[r2SCAN shifted to the HSE06 gap] BaY3F11 [Pmma]: refractive index at long wavelengths = 1.40, electronic permittivity = 1.95, refractive index at 589 nm = 1.40, birefringence at long wavelengths = 0.009, birefringence at 589 nm = 0.010, Abbe number = 87
[r2SCAN+rVV10 shifted to the HSE06 gap] C17H12ClNO [P-1]: refractive index at long wavelengths = 1.88, electronic permittivity = 3.55, refractive index at 589 nm = 1.97, birefringence at long wavelengths = 0.500, birefringence at 589 nm = 0.598, Abbe number = 12